- wurtzite gallium nitride, nitrogen on the gallium site, charge -1, spin 1/2, about Cs symmetry, nucleus: Ga with 4 N at 1.91 to 1.98 Å, 3.0 Å from the atom with the most spin, mean of 2 alike: HSE06 (remark: the isotropic part lacks core polarization) ⁶⁹Ga isotropic hyperfine coupling 61.3 MHz, ⁶⁹Ga anisotropic hyperfine parameter b (A∥ = a + 2b) 4.73 MHz
- β-gallium oxide, gallium-site vacancy, charge 0, spin 1/2, on the Ga site with 4 O at a mean 1.84 Å, about C1 symmetry, nucleus: Ga with 4 O at 1.83 to 1.85 Å, 3.98 Å from the atom with the most spin: PBEsol on HSE06 geometries (remark: this charge is never the stable one; the isotropic part lacks core polarization) ⁶⁹Ga isotropic hyperfine coupling 6.36 MHz, ⁶⁹Ga anisotropic hyperfine parameter b (A∥ = a + 2b) 1.32 MHz